DFT results

Formula & Symmetry & Case & Functional & Remark & Result \\
\hline
elementary step PF2* → PF* + F* at the Ni/Si-terminated (111) surface of NiSi & - & - & r2SCAN+rVV10//rev-vdW-DF2 & not checked against measurements & reaction energy relative to isolated adsorbed species, without coadsorbate interactions -1.57 eV \\
pristine NiAl(110) & - & reacted SiH(NMe2)3 (split into C6H18N3Si (on Al and Ni) and H (on Ni)), adsorbed at an areal density of 1.08/nm² & r2SCAN on r2SCAN+rVV10 geometries & other products may be lower & surface work function in the presence of the adsorbate 3.09 eV \\
amorphous indium-gallium oxide (1:2 In:Ga) & - & O atom (bonded to 3 Ga at 1.79 to 2.00 Å), no defects, quench #2 & r2SCAN with semicore states & such values missed their lab check; a learned potential made the glass & C_Q(¹⁷O) 4.36 MHz \\
a free-standing (-111) film of 6 cation layers cut from monoclinic (P21/c) HfO2 & - & bare, doped with 1 Ti for Hf per 44 Å² cell, dopants in the outermost cation layer & r2SCAN+rVV10 & not checked against measurements & average ECN of Ti 3.1; mean Ti bond distance 1.834 angstrom; avg. Ti partial charge (Bader) 2.26 e; mean per-bond change in bond vector at large distances from the dopants 0.00 angstrom \\
Sc3Rh5B2 & P4/mbm & r2SCAN structure & HSE06 + Boltzmann transport with a constant mean free path & the same calculation in r2SCAN missed its lab check; so anisotropic that a polycrystal's value can lie far from the mean & effective carrier density derived from the magnitude of the averaged Hall coefficient at 295 K 0.567 ×10²² cm⁻³; carrier Hall mobility normalised to a mean free path of 1 nm at 295 K 5.43 cm2/V·s \\
amorphous Ta2O5 & - & one Ar atom, at one cell's bottleneck, in a ring of 5 Ta and 5 O atoms, centred 1.9 Å from the nearest atom of the undisturbed glass, closest contact Ar to O 2.65 Å & PBE0-D3(BJ) on r2SCAN+rVV10 geometries & not checked against measurements; a learned potential made the glass & gas permeation barrier, taken as the maximum insertion energy along the easiest path through the glass with respect to the free gas 1.67 eV; diffusion activation energy ED (maximum along the most favourable pathway through the glass, measured from the most stable site) 1.63 eV \\
reactant complex of the gas-phase abstraction Ru(EtCp)2 + CH3 → Ru(cyclo[C(CHCH3)CHCHCHCH])(EtCp) + CH4 & - & S = 1/2 & ωB97X-D3(BJ) & - & entropy relative to the separated reactants at 298 K and 1 bar -99.0 J/(mol K); net Hirshfeld charge on the first reactant moiety -0.01 e; net spin population (α − β) on the first reactant moiety 0.03 \\
gas-phase ion-pair formation e⁻ + AsH2(NEtMe) → AsH2⁻ + NEtMe⁺ (rearranged) + e⁻ & - & - & r2SCAN-D4//ωB97X-D3(BJ) & not checked against measurements & 0 K thermochemical threshold energy 6.19 eV \\